Calculations on the gallium–hydrogen complex (Ga_As–H_i) in zincblende gallium arsenide (net spin 1 μB at charge 0 and 0 μB at charge -1) with HISS (remark: such values missed their lab check) yield a vertical PL energy, conduction band electron captured by the defect at q = 0 of 0.82 eV, a vertical absorption energy for exciting an electron from the defect at charge -1 to the conduction band of 1.39 eV, a vertical emission energy for radiative hole capture at charge state -1 of 0.33 eV and a vertical optical transition energy for hole ionization at q = 0 of 0.90 eV.
With r2SCAN+rVV10, we obtain for the reaction O-H* + In(NMe2)3 → O-In(NMe2)2* + HNMe2 (first ligand exchange) on β-Ga2O3(010), hydroxylated, terminal OH 5.8 nm⁻², bridging OH 5.8 nm⁻² (1.37 nm² cell) (remark: a more strongly bound state lies off this path) a change in activation energy on including ZPE, with the adsorbed state as the initial state of -0.14 eV and a zero-point energy correction to the adsorption energy before reaction of 0.08 eV.